DFT results

Calculations on LaNi4Sn6 (Fmm2) with DFT (r2SCAN) yield a spectral reflectance R(λ) at 450 nm of 53 %, a spectral reflectance R(λ) at 550 nm of 53 %, a spectral reflectance R(λ) at 633 nm of 56 % and a spectral reflectance R(λ) at 650 nm of 56 %.
With DFT (r2SCAN), we obtain for cubic MnMg3S4 (P-43m) a Néel temperature of 5.4 K, a magnetic ordering temperature in the mean-field approximation of 9.4 K, a Curie–Weiss θ of -28 K, a total magnon bandwidth W_mag of 1.5 meV, a fastest spin-wave speed of 1.2 km/s and a lowest spin-wave speed c_min of 0.65 km/s.
With r2SCAN+rVV10, we obtain for triclinic C6H8N2O2 (P-1) a H–N nearest-neighbor distance of 1.03 Å, a C–H nearest-neighbor distance of 1.08 Å, a C–O nearest-neighbor distance of 1.23 Å and a dNN(C–C) of 1.35 Å.
With r2SCAN+rVV10, we obtain for MgIn6Bi2 (C2/c) a Bi 6p electron count per atom (filled states) of 3.4 and a DOS-weighted average of E − EF over occupied Bi 6p states of -2.68 eV.
With DFT (r2SCAN), we obtain for orthorhombic NpNa2CsO5 (Immm) a bandgap (r2SCAN, SOC not included) of 1.21 eV.
Calculations on cubic InPtCoSc (F-43m) with DFT (r2SCAN) yield an In 5s electron count per atom (filled states) of 1.2, a DOS-weighted average of E − EF over occupied In 5s states of -6.60 eV, an In 5p electron count per atom (filled states) of 2.6 and a DOS-weighted average of E − EF over occupied In 5p states of -3.27 eV.
Calculations on TaRhPdPt (I-4m2) with DFT (r2SCAN) yield a volume-normalised absorption cross-section of a small spherical particle in water over 400–700 nm of 7.7 μm²/μm³ and a volume-normalised absorption cross-section of a small spherical particle in water over 700–1350 nm of 4.7 μm²/μm³.
Calculations on monoclinic BiCo2Ti2Sb (Pm) with DFT (r2SCAN) yield a Ti–Co nearest-neighbor distance of 2.47 Å, a Co–Sb nearest-neighbor distance of 2.52 Å and a Co–Bi nearest-neighbor distance of 2.57 Å.
With DFT (r2SCAN), we obtain for CoIrGa2 (Fm-3m) an imaginary part of the interband dielectric function at 0.5 eV of 28, an imaginary part of the interband dielectric function at 0.75 eV of 18, an imaginary part of the interband dielectric function at 1 eV of 18, an imaginary part of the interband dielectric function at 1.25 eV of 20, an imaginary part of the interband dielectric function at 1.5 eV of 25 and an imaginary part of the interband dielectric function at 2 eV of 23.
Calculations on ScTaRu2 (P4/mmm) with DFT (r2SCAN) yield a bulk elastic modulus of 218 GPa.
Calculations on orthorhombic AlCa5 (Cmmm) with DFT (r2SCAN) yield a spectral reflectance R(λ) at 450 nm of 53 %, a spectral reflectance R(λ) at 550 nm of 66 %, a spectral reflectance R(λ) at 633 nm of 66 % and a spectral reflectance R(λ) at 650 nm of 65 %.
With DFT (r2SCAN), we obtain for Ca2Pd6Sn (C2/m) an imaginary part of the interband dielectric function at 3 eV of 8.9 and an imaginary part of the interband dielectric function at 5 eV of 5.2.
Calculations on rhombohedral In4Pt3Ba (R-3m) with DFT (r2SCAN) yield an unscreened Drude ħω_p of 4.44 eV, an unscreened plasma energy (minimum over polarisation directions) of 2.80 eV, a lowest bulk plasmon energy of 10.44 eV, a plasmonic quality factor −ε1/ε2 at 633 nm of 0.71, a total solar absorptance of an opaque surface of 35 % and a luminous transmittance of a 10 nm thick film of 33 %.
Calculations on monoclinic HfPtSr2O6 (P2_1/c) with DFT (r2SCAN) yield an effective hole mass parallel to b of 2.7 m0, a hole effective mass mh* at 3° from [001] of 3.1 m0 and a hole eff. mass (3° from bc-plane normal) of 3.2 m0.
With DFT (r2SCAN), we obtain for orthorhombic GaRuLa (Pnma) an average net Bader charge per La atom of 1.24 e, an average net Bader charge per Ru atom of -1.06 e and an average net Bader charge per Ga atom of -0.19 e.
With r2SCAN+rVV10, we obtain for triclinic C18H28MnN6O2S2 (P-1) a ratio of bulk to shear moduli (K/G) of 2.30, a longitudinal sound velocity of 3.66 km/s, a transverse elastic wave velocity vt of 1.92 km/s, a mean sound speed of 2.15 km/s, a θ_Debye of 300 K and a minimal lattice thermal conductivity (k_min) of 0.92 W m-1 K-1.